Simulation summary

Mo on In's site next to N on O's site in bixbyite In2O3 in Ia-3 (charge +1, spin 1/2, on the In site with 6 O at a mean 2.19 Å, about C1 symmetry, nucleus: Mo with 1 N at 1.76 Å and 5 O at 1.99 to 2.21 Å, part of the defect and with the most spin) was studied in hybrid DFT (HSE06) (remark: transition-metal guests' couplings missed their lab check; the orbital term is left out, and may be large), where its ⁹⁵Mo hyperfine A-tensor eigenvalue with the smallest absolute value equals 61.0 MHz, its principal value of A(⁹⁵Mo) second largest in magnitude equals 79.6 MHz, its principal value of A(⁹⁵Mo) largest in magnitude equals 167 MHz and its core spin-polarisation contribution to A_iso(⁹⁵Mo) equals 19.5 MHz. Mo on Ga's site in wurtzite GaN in P63mc (charge +2, spin 1/2, about Cs symmetry, nucleus: Mo with 4 N at 1.90 to 1.93 Å, part of the defect and with the most spin) was studied in hybrid DFT (HSE06) (remark: transition-metal guests' couplings missed their lab check; the orbital term is left out, and may be large), where its ⁹⁵Mo hyperfine A-tensor eigenvalue with the smallest absolute value equals 37.6 MHz, its principal value of A(⁹⁵Mo) second largest in magnitude equals 37.7 MHz, its principal value of A(⁹⁵Mo) largest in magnitude equals 128 MHz and its core spin-polarisation contribution to A_iso(⁹⁵Mo) equals 16.8 MHz.